compound, symmetry, system, functional, remark, result
cubic strontium titanium oxide, -, Al interstitial, DD-RSH-CAM, a further charge may be stable; a lower state may be missing; this method missed its lab check, maximum stable charge state 3 e; lower limit of the stable charge states 0.00 e
2H-tungsten disulphide, -, Cd-for-W substitution, DD-RSH-CAM, -, maximum stable charge state 0.00 e; lower limit of the stable charge states -2 e
c-boron nitride, -, Mo-for-B substitution, DD-RSH-CAM, -, maximum stable charge state 2 e; lower limit of the stable charge states -1 e
α-germanium monoselenide, -, Ta-for-Ge substitution, r2SCAN+rVV10 with HSE06 band edges, a further charge may be stable, maximum stable charge state 3 e
alpha-germanium monotelluride, -, Mo-for-Ge substitution, HSE06, a further charge may be stable; this method missed its lab check, maximum stable charge state 1 e; lower limit of the stable charge states 0.00 e
alpha-Si3N4, P31c, "O on N's site, on the 6c site with 3 Si neighbours at a mean 1.73 Å", DD-RSH-CAM, this method missed its lab check, maximum stable charge state 1 e; lower limit of the stable charge states -1 e
zinc-blende aluminium phosphide, "F-43m, no. 216", Mo-for-Al substitution, r2SCAN with HSE06 band edges, -, maximum stable charge state 1 e
wurtzite CdS, P63mc, Si on Cd's site, r2SCAN+rVV10 with HSE06 band edges, a further charge may be stable, maximum stable charge state 2 e; lower limit of the stable charge states 0.00 e
gamma-InSe, R3m, "Br on Se's site, on the 3a site with 3 In neighbours at a mean 2.65 Å", DD-RSH-CAM, this method missed its lab check, maximum stable charge state 1 e; lower limit of the stable charge states 0.00 e
ferroelectric LiTaO3, R3c, interstitial F, r2SCAN with HSE06 band edges, a lower state may be missing; the guest may have taken a host atom's site, maximum stable charge state 3 e
bixbyite scandium(III) oxide, -, F-for-O substitution, HSE06, this method missed its lab check, maximum stable charge state 1 e; lower limit of the stable charge states -1 e
cubic gallium(III) antimonide, -, B-for-Sb substitution, HSE06, a further charge may be stable, maximum stable charge state 0.00 e; lower limit of the stable charge states -2 e
triclinic hafnium zirconate, "P-1, no. 2", "As-for-Zr substitution, ordered phase of the alloy", HSE06, this method missed its lab check, maximum stable charge state 1 e; lower limit of the stable charge states -1 e
zinc-blende InSb, F-43m, B on Sb's site, r2SCAN+rVV10 with HSE06 band edges, a further charge may be stable; this method missed its lab check, maximum stable charge state 0.00 e; lower limit of the stable charge states -2 e
cristobalite-like germanium(IV) selenide, "I-42d, no. 122", W-for-Ge substitution, HSE06, a charge may not be stable; a further charge may be stable, maximum stable charge state 2 e
Ge4Se3S, P-1, "C on Ge's site, an ordered alloy, on the 2i site with 3 Se neighbours at a mean 2.55 Å", HSE06, a charge may not be stable, maximum stable charge state 2 e
2H-molybdenum(IV) sulfide, "P6₃/mmc, no. 194", P interstitial, HSE06, a lower state may be missing; this method missed its lab check, maximum stable charge state 0.00 e; lower limit of the stable charge states -1 e
alpha-calcium difluoride, -, Ge-for-Ca substitution, HSE06, a further charge may be stable, maximum stable charge state 2 e; lower limit of the stable charge states -4 e
Pb2ZrTiO6, R3m, interstitial F, DD-RSH-CAM, a lower state may be missing; the guest may have taken a host atom's site; a further charge may be stable; this method missed its lab check, maximum stable charge state 1 e
Mn_Mo–V_Te complex in free-standing monolayer 2H-MoTe₂, -, -, dielectric-dependent range-separated hybrid r2SCAN, -, highest stable charge state 1 e; lower limit of the stable charge-state range -1 e
sapphire (aluminium oxide), -, As interstitial, DD-RSH-CAM, a lower state may be missing; the guest may have taken a host atom's site; this method missed its lab check, maximum stable charge state 5 e; lower limit of the stable charge states -3 e
tetragonal rutile stannic oxide, -, Cu-for-Sn substitution, HSE06, this method missed its lab check, maximum stable charge state 1 e; lower limit of the stable charge states -2 e
cubic In₄AsP₃, "P-43m, no. 215", "Sn-for-P substitution, ordered phase of the alloy", r2SCAN+rVV10 with HSE06 band edges, this method missed its lab check, maximum stable charge state 1 e; lower limit of the stable charge states -1 e
c-boron monoarsenide, -, Fe interstitial, HSE06, a lower state may be missing; this method missed its lab check, maximum stable charge state 1 e; lower limit of the stable charge states 0.00 e
CuAu-ordered GaAlAs2, P-4m2, "Bi on Al's site, an ordered alloy", HSE06, a further charge may be stable, maximum stable charge state 2 e; lower limit of the stable charge states 0.00 e
alpha-quartz silicon dioxide, -, F-for-O substitution, r2SCAN with HSE06 band edges, this method missed its lab check, maximum stable charge state 1 e; lower limit of the stable charge states -1 e
hafnon (hafnium orthosilicate), -, B-for-Si substitution, DD-RSH-CAM, a charge may not be stable; this method missed its lab check, maximum stable charge state 3 e
ZnInGaO4, R3m, "F on O's site, on the 3a site with 1 Ga + 3 Zn neighbours at a mean 1.98 Å", DD-RSH-CAM, a further charge may be stable; this method missed its lab check, maximum stable charge state 1 e; lower limit of the stable charge states 0.00 e
β-MoSi2, P6222, interstitial Co, DD-RSH-CAM, a lower state may be missing; this method missed its lab check, maximum stable charge state 0.00 e; lower limit of the stable charge states -1 e
rutile TiO2, P42/mnm, interstitial Au, r2SCAN with HSE06 band edges, a further charge may be stable; a lower state may be missing, maximum stable charge state 5 e; lower limit of the stable charge states 1 e
monoclinic zirconium oxide, -, H interstitial, DD-RSH-CAM, a lower state may be missing; this method missed its lab check, maximum stable charge state 1 e; lower limit of the stable charge states -1 e
monoclinic arsenic(III) telluride, -, Li interstitial, r2SCAN+rVV10 with HSE06 band edges, a lower state may be missing; this method missed its lab check, maximum stable charge state 1 e; lower limit of the stable charge states 0.00 e